Simulation summary

- hcp Ru(11-20) with an O coverage of 7.5 atoms/nm², randomly deposited and annealed, 2 structures sampled and averaged, surface repeat unit of 80 Å²: PBEsol + Boltzmann transport (remark: the same calculation in r2SCAN missed its lab check) drift-momentum loss fraction 1 − p on electron scattering (specular = 0) 0.818, Δρ·d per surface, thick-film limit, averaged over current directions 6.33 μΩ cm nm, resistivity size-effect coefficient per surface, Δρ × t, thick-film limit, transport along [0001] 3.57 μΩ cm nm, resistivity size-effect coefficient per surface, Δρ × t, thick-film limit, transport along [1-100] 9.09 μΩ cm nm
- O/Rh(100) (fcc Rh) at 7.8 O atoms/nm² after random deposition and annealing, 2 structures sampled and averaged, surface repeat unit of 116 Å²: r2SCAN + Boltzmann transport (remark: this method missed its lab check) drift-momentum loss fraction 1 − p on electron scattering (specular = 0) 0.947, thickness-normalised excess resistivity Δρ·d for one surface of a thick film 6.30 μΩ cm nm
- CsCl-type NiAl(110) roughened by a half-monolayer strip of its own atoms between two straight steps, inter-step distance around 12.1 Å, slab cross-section 70 Å²: LAK + Boltzmann transport (remark: the same calculation in r2SCAN missed its lab check on pure metals) drift-momentum loss fraction 1 − p on electron scattering (specular = 0) 0.599, Δρ·d per surface, thick-film limit, averaged over current directions 8.33 μΩ cm nm, product of film thickness and extra resistivity from each surface of a thick film, in the [001] direction along the step edges 5.96 μΩ cm nm, thick-film resistivity increase times thickness per surface for current along [1-10], perpendicular to the steps 10.69 μΩ cm nm
- bcc Mo(100) roughened by 0.5 monolayer of its own atoms on random lattice sites and then with 3.8 Cl atoms per nm², deposited at random and annealed, mean of 2 samples, 159 Å² surface cell: r2SCAN + Boltzmann transport (remark: this method missed its lab check; the bare face reconstructs in this cell) drift-momentum loss fraction 1 − p on electron scattering (specular = 0) 0.828, thickness-normalised excess resistivity Δρ·d for one surface of a thick film 10.60 μΩ cm nm
- Cl adatom on fcc Ir(110), one per surface cell, lateral cell area of 125 Å²: PBEsol + spin-orbit coupling + Boltzmann transport (remark: the same calculation in r2SCAN missed its lab check) drift-momentum loss fraction 1 − p on electron scattering (specular = 0) 0.531, Δρ·d per surface, thick-film limit, averaged over current directions 3.90 μΩ cm nm, resistivity size-effect coefficient per surface, Δρ × t, thick-film limit, transport along [1-10] 3.02 μΩ cm nm, resistivity size-effect coefficient per surface, Δρ × t, thick-film limit, transport along [001] 4.78 μΩ cm nm, non-specular (diffuse) scattering cross section per defect 11.9 Å², Δ(ρt)/nd with nd in nm⁻² (clean surface as reference) 0.87 μΩ cm nm
- bcc W(100) with 8.1 C atoms per nm², deposited at random and annealed, mean of 2 samples, 161 Å² surface cell: r2SCAN + Boltzmann transport (remark: this method missed its lab check; the bare face reconstructs in this cell) drift-momentum loss fraction 1 − p on electron scattering (specular = 0) 0.787, thickness-normalised excess resistivity Δρ·d for one surface of a thick film 15.31 μΩ cm nm